We ran LDA on monoclinic ordered Cd0.25Hg0.75O in Pm (+2% biaxial (010) strain at constant perpendicular cell length) and found that its strain energy per atom is 7.775 meV atom⁻¹ and its average of the two in-plane principal stresses (tension taken as positive) is 3.885 GPa.
When Al5P4As in I-4m2 (-1.2% uniaxial strain along [100]) is calculated with r2SCAN, the strain energy per atom is 1.292 meV atom⁻¹ and the uniaxial tensile stress (negative in compression) is -1.648 GPa.
We ran r2SCAN on monoclinic SnThLi2Se4 in P2/m (-1% (001) biaxial strain) and found that its strain energy per atom is 1.210 meV atom⁻¹ and its average of the two in-plane principal stresses (tension taken as positive) is -0.780 GPa.
We ran PBEsol on LiIBr2 in P63/mmc (+1% uniaxial strain along [1-100]) and found that its strain energy per atom is 0.162 meV atom⁻¹ and its uniaxial tensile stress (negative in compression) is 0.171 GPa.
When cubic InPtZrLi in F-43m (-1% (001) biaxial strain) is calculated with AM05, the strain energy per atom is 1.977 meV atom⁻¹ and the average of the two in-plane principal stresses (tension taken as positive) is -1.826 GPa.
We ran PBEsol on tetragonal Ge2Si in I41/amd (+2% (110) biaxial strain) and found that its strain energy per atom is 7.339 meV atom⁻¹ and its average of the two in-plane principal stresses (tension taken as positive) is 2.652 GPa.
When monoclinic Ag3As11 in Cm (-1% (001) biaxial strain) is calculated with PBEsol, the strain energy per atom is 1.097 meV atom⁻¹.
When monoclinic Cu2SiS3 in Cc (+1.5% (001) biaxial strain) is calculated with r2SCAN, the strain energy per atom is 4.253 meV atom⁻¹ and the average of the two in-plane principal stresses (tension taken as positive) is 2.559 GPa.
We ran PET-MAD-S 1.6 (machine-learned potential) on Sn2GeSi2 in R-3m (-0.8% biaxial strain in the (0001) plane) and found that its strain energy per atom is 1.333 meV atom⁻¹ and its average of the two in-plane principal stresses (tension taken as positive) is -0.994 GPa.
When tetragonal BeSe in P4/nmm (-0.5% axial strain in the [100] direction) is calculated with GFN1-xTB (tight binding), the strain energy per atom is 0.146 meV atom⁻¹ and the uniaxial tensile stress (negative in compression) is -0.543 GPa.
We ran optB86b-vdW on monoclinic PtCaAs2O8 in C2/m (+2% (001) biaxial strain) and found that its strain energy per atom is 3.001 meV atom⁻¹ and its average of the two in-plane principal stresses (tension taken as positive) is 2.132 GPa.
We ran WC on orthorhombic Rb4I3BrF4 in Amm2 (+1.5% axial strain in the [001] direction) and found that its strain energy per atom is 1.188 meV atom⁻¹ and its uniaxial tensile stress (negative in compression) is 0.877 GPa.
We ran PET-MAD-S 1.6 (machine-learned potential) on Ga2PSb in R3m (+1.2% uniaxial strain along [0001]) and found that its strain energy per atom is 1.267 meV atom⁻¹ and its uniaxial tensile stress (negative in compression) is 1.380 GPa.
When rhombohedral Pb3Mg2S5 in R-3m (+2% axial strain in the [1-100] direction) is calculated with r²SCAN+rVV10, the strain energy per atom is 1.952 meV atom⁻¹ and the uniaxial tensile stress (negative in compression) is 1.372 GPa.
When orthorhombic Al2Te5 in Cmc21 (+1% (001) biaxial strain) is calculated with LDA, the strain energy per atom is 1.102 meV atom⁻¹ and the average of the two in-plane principal stresses (tension taken as positive) is 0.555 GPa.
We ran r2SCAN on trigonal LuBaO6I in P312 (+3% biaxial (0001) strain at constant perpendicular cell length) (remark: doubtful: two programs disagree under PBEsol) and found that its strain energy per atom is 23.56 meV atom⁻¹.